Calculated properties

| crystal | functional | In-Cl distance (reacting bond in the first reactant) [Å] | In-Cl Mayer bond order (reacting bond in the first reactant) | Hirshfeld charge on the In in the first reactant [e] | H-N distance (reacting bond in the second reactant) [Å] | H-N Mayer bond order (reacting bond in the second reactant) |
|---|---|---|---|---|---|---|
| the gas-phase protolysis InCl3 + HN(CH3)2 → In(N(CH3)2)Cl2 + HCl | ωB97X-D3(BJ) | 2.28 | 1.06 | 0.67 | 1.01 | 0.98 |